First-principles data

Calculations on reacted SF6 (split into F2S (on Ta) and 4 × F (on Ta)) on structurally distorted (100)-oriented cubic TaN with a bare surface (adsorbed at an areal density of 0.65/nm²) with r2SCAN on r2SCAN+rVV10 geometries (remark: the thin slab distorts; the surface is metastable, as it has a lower form; other products may be lower) yield a work function after adsorption of 4.31 eV. With r2SCAN on r2SCAN+rVV10 geometries, we obtain for reacted GaCl3 (split into ClGa (on Ru) and 2 × Cl (on Ru)) on O(2×2)/Ru(0001) surface with hcp-site O at 1/4 ML coverage (adsorbed at an areal density of 0.99/nm²) (remark: other products may be lower) a work function after adsorption of 5.42 eV. With r2SCAN on r2SCAN+rVV10 geometries, we obtain for intact adsorbed BuSH on pristine iridium (111) substrate (adsorbed at an areal density of 0.98/nm²) a work function after adsorption of 4.32 eV. Calculations on adsorbed atomic O on TiN(111), with a full layer of O in the places of the next N, and H on one O in three (coverage 1.08 per nm²) with r2SCAN on r2SCAN+rVV10 geometries (remark: an idealized termination; a bond of the surface opens) yield a work function after adsorption of 3.68 eV. With r2SCAN on r2SCAN+rVV10 geometries, we obtain for reacted GaCl3 (split into Cl2Ga (on Al and Ni) and Cl (on Al and Ni)) on clean (110) surface of NiAl (adsorbed at an areal density of 1.08/nm²) (remark: other products may be lower) a work function after adsorption of 5.26 eV. With r2SCAN on r2SCAN+rVV10 geometries, we obtain for reacted SiH(NMe2)3 (split into C6H18N3Si (on Rh) and H (on Rh)) on bare Rh(111) (coverage 1.01 per nm²) (remark: other products may be lower) a work function after adsorption of 3.51 eV. With r2SCAN on r2SCAN+rVV10 geometries, we obtain for the adsorbed product of the step SiMe3(NMe2) → SiMe3* + NMe2* on pristine copper (100) substrate (adsorbed at an areal density of 0.99/nm²) (remark: the product may have lower forms) a work function after adsorption of 3.90 eV. Calculations on reacted SiMe3(NMe2) (split into C4H12NSi (on Mo) and CH3 (on Mo)) on pristine molybdenum (110) substrate (adsorbed at an areal density of 0.89/nm²) with r2SCAN on r2SCAN+rVV10 geometries (remark: other products may be lower) yield a work function after adsorption of 3.48 eV. With r2SCAN on r2SCAN+rVV10 geometries, we obtain for reacted AlMe2(OiPr) (split into C4H10AlO (on Co and Si) and CH3 (on Si)) on bare CoSi2(111), ending in a Si-Co-Si trilayer (coverage 0.91 per nm²) (remark: other products may be lower) a work function after adsorption of 4.10 eV. With r2SCAN on r2SCAN+rVV10 geometries, we obtain for reacted Si2H6 (split into H4Si2 (on Ni) and 2 × H (on Si)) on clean NiSi(010) slab (Miller indices referred to the Pnma cell with b shortest) (adsorbed at an areal density of 0.89/nm²) (remark: the thin slab distorts; the surface is metastable, as it has a lower form; other products may be lower) a work function after adsorption of 4.81 eV. Calculations on reacted CoCp(CO)2 (split into C6H5CoO (on W) and CO (on W)) on pristine tungsten (110) substrate (adsorbed at an areal density of 0.88/nm²) with r2SCAN on r2SCAN+rVV10 geometries (remark: other products may be lower) yield a work function after adsorption of 4.42 eV. With r2SCAN on r2SCAN+rVV10 geometries, we obtain for intact adsorbed NH3 on clean (110) surface of RuAl (adsorbed at an areal density of 1.00/nm²) a work function after adsorption of 3.86 eV.